Simulation summary

K2TeI4 in I4/mmm, Se substituting for I, 1 in 16 by r2SCAN => M_tot per cell 0.999 μ_B, highest spin moment of any atom 0.269 μ_B
MgTi4Rh5(110) surface in #123, 6.6-Å-thick slab by r2SCAN+SOC => workfunction 4.4 eV
ordered HfSSe0.5Te0.5 in #6, atomically thin sheet, 1L by r2SCAN+D3(BJ) => E_vac − E_VBM 5.2 eV
O1-NiO2 in P-3m1, Ge substituting for Ni, 1 in 9 by HSE06+D3(BJ) => computed largest gap near E_F 2.479 eV, computed HOMO-LUMO gap 2.479 eV
ZnCuO2 in #123 by RPA@r2SCAN (remark: doubtful: it includes the strain energy of another functional's geometry) => E_mix (ref. ZnO and CuO, both Fm-3m) 16.41 meV atom⁻¹
PtS2Cl2 in #12, atomically thin sheet, 3-layer-thick film by HISS => E_vac − E_VBM 7.8 eV
FeAsO4 in #5, point defect Mn(Fe), substitution level 1/4 by LDA => computed largest gap near E_F 1.012 eV, computed HOMO-LUMO gap 1.012 eV
CuNi5Se8 in #216 by PBEsol+DMFT => largest long-lived d-shell local moment in the paramagnetic state 0.145 μ_B, maximum instantaneous local moment of a d shell 1.103 μ_B
Nb2Mo2AlC3 in #194 by HSE06 => electronic DOS in a window of about ±0.4 eV centered on the Fermi energy 0.359 states/eV per atom
reidite (ZrSiO4) in #88, point defect Cu(Zr), substitution level 1/8 by r2SCAN+rVV10 => M_tot per cell 3 μ_B, highest spin moment of any atom 1.002 μ_B
Cu2CdSiS2Te2(110) surface in #42, 11.5-Å-thick slab by HSE06 => E_vac − E_VBM 5.9 eV
SrZrO3(001) surface in #15, 5.5-Å-thick slab by PBEsol => electron affinity (EA) 2.6 eV
NiCuZnAl in P4mm by LDA (remark: doubtful: it includes the strain energy of another functional's geometry) => formation enthalpy -0.3 eV atom⁻¹
Cr5P4 in I4/m by PBEsol => electronic DOS in a window of about ±0.4 eV centered on the Fermi energy 0.609 states/eV per atom
Cu3SbS4 in #31, point defect Nb(Sb), substitution level 1/4 by r2SCAN => electronic DOS in a window of about ±0.4 eV centered on the Fermi energy 0.181 states/eV per atom
Ti5GeSi2 in Ama2 by HSE06 => electronic DOS in a window of about ±0.4 eV centered on the Fermi energy 0.409 states/eV per atom
LaLuTa2O8 in #3, point defect W(Ta) (site 2 of 2), substitution level 1/4 by PBEsol => computed largest gap near E_F 2.959 eV, computed HOMO-LUMO gap 0.393 eV
La5YO9 in #157, point defect Sc(La) (7-fold site), substitution level 1/10 by evGW0@r2SCAN => computed largest gap near E_F 5.737 eV, computed HOMO-LUMO gap 5.737 eV
VPt4(110) surface in #87, 13.0-Å-thick slab by AM05 => electronic DOS in a window of about ±0.2 eV centered on the Fermi energy 1.246 states/eV per atom
BaMoW2Se3 in #11 by PET-MAD-S 1.6 (machine-learned potential) => formation enthalpy -0.8 eV atom⁻¹
Co3Ni2(11-20) surface in #166, 6.1-Å-thick slab by SevenNet-0 (machine-learned potential) => surface formation energy 2.2 J/m^2
CuSbTe(110) surface in #62, 8.2-Å-thick slab by LDA (remark: doubtful: it includes the strain energy of another functional's geometry) => surface formation energy 0.6 J/m^2
V3P in Pm-3n, Se substituting for P, 1 in 8 by GAM (remark: doubtful: it includes the strain energy of another functional's geometry) => ΔE_sub 2.2 eV
Ca2In2S5 in #164 by rVV10 (remark: without LO-TO splitting) => highest Γ-point phonon frequency 392 cm-1